GePb₃ (P2/m, no. 10) by PET-OMAD-S (machine-learned potential) => compression modulus 38 GPa
PdNi₂ (Immm, no. 71) by MACE-MPA-0 (machine-learned potential) => compression modulus 182 GPa
Mg₄ZrSnO₈ (F-43m, no. 216) by DFT-PBEsol => compression modulus 151 GPa
CsAgFCl (P4/mmm, no. 123) by PET-MAD-S 1.6 (machine-learned potential) => compression modulus 22 GPa
zinc-blende GaAs by GFN1-xTB (tight binding) => compression modulus 56 GPa [experimental value: bulk modulus 74.8 GPa (single crystal, 300 K, from single-crystal elastic constants)]
Mn2CoO3 (P-3m1) by rigid-ion Morse (force field) (remark: doubtful: it relaxed to a cell whose proportions differ from the given one's by over 8%) => compression modulus 138 GPa
TaNb₂C₃ (P-6m2, no. 187), with the lattice vectors of TaNb₂N₃ by PET-OMat-S (machine-learned potential) => compression modulus 341 GPa
VTaN₂ (P-3m1, no. 164) by DFT (LDA) => compression modulus 366 GPa
Cs2ClBr (R-3m) by DFT-PBE => compression modulus 11 GPa
ScSi₃ (Pm-3m, no. 221), with the lattice vectors of ScGa₃ by PET-OMat-S (machine-learned potential) => compression modulus 73 GPa
TiTa₂NbAl₁₂ (Pmmm, no. 47) by PET-MAD-S 1.6 (machine-learned potential) => compression modulus 120 GPa
Ni4AgCuSn2 (R-3m) by PET-OMat-S (machine-learned potential) => compression modulus 140 GPa
ordered Hf₀.₅Zr₀.₅O₂ (I-4m2, no. 119) by DFT-PBEsol => compression modulus 190 GPa
In₃Ga₂AlSb₆ (C222, no. 21) by DFT (r2SCAN) => compression modulus 48 GPa
SiO₂ (R32, no. 155) by rigid-ion Morse (force field) => compression modulus 65 GPa [experimental value: SiO2 (amorphous, silica glass): bulk modulus 37 GPa]
CaSO₄ (Pmn2₁, no. 31) by DFT-PBEsol => compression modulus 52 GPa [experimental value: CaSO4 (anhydrite, Cmcm): bulk modulus 54 GPa]
Ti₃Ag (Pm-3m, no. 221) by EAM (force field) => compression modulus 101 GPa
NaTl-type LiGa by DFT (r2SCAN) => compression modulus 50 GPa
ordered In₀.₅Al₀.₅NO₄ (C2, no. 5) by SevenNet-l3i5 (machine-learned potential) => compression modulus 39 GPa
Sc₂YN₃ (P-3m1, no. 164) by PET-OMAD-S (machine-learned potential) => compression modulus 187 GPa
CdTe (Fm-3m), on the lattice of SnTe by PET-OMAD-S (machine-learned potential) => compression modulus 31 GPa [experimental value: CdTe (6-coordinate, Fm-3m): bulk modulus 68.7 GPa (high-pressure phase)]
ordered MgSe₀.₇₅Te₀.₂₅ (P3m1, no. 156) by DFT-PBEsol => compression modulus 44 GPa
TaNbSe₅ (Imma, no. 74) by MACE-MPA-0 (machine-learned potential) => compression modulus 48 GPa
Ga5InP2As4 (R3) by MACE-MPA-0 (machine-learned potential) => compression modulus 66 GPa
In₂AlP₃ (P3m1, no. 156), with the lattice vectors of In₂AlAs₃ by DFT (LDA) => compression modulus 46 GPa
Pb₃HfTi₂O₉ (Cmm2, no. 35) by SevenNet-0 (machine-learned potential) => compression modulus 73 GPa
Cd2SeTe (P3m1) by PBEsol+D3(BJ) => compression modulus 54 GPa
Ge5C3 (P-43m) by PET-OMat-S (machine-learned potential) => compression modulus 125 GPa
ordered W₀.₅Mo₀.₅STe (P-6m2, no. 187) by PET-OMat-S+D3(BJ) (machine-learned potential) => compression modulus 60 GPa
S (Pmma, no. 51) by MACE-MPA-0 (machine-learned potential) (remark: doubtful: it relaxed to a cell whose proportions differ from the given one's by over 8%) => compression modulus 20 GPa [experimental value: S (amorphous, glassy): bulk modulus 7.9 GPa (273 K)]
Zn₃PbSSe₂Te (Pm, no. 6) by PET-OMAD-S (machine-learned potential) => compression modulus 40 GPa
Pb2SSe (C2/c) by PET-OMat-S (machine-learned potential) => compression modulus 49 GPa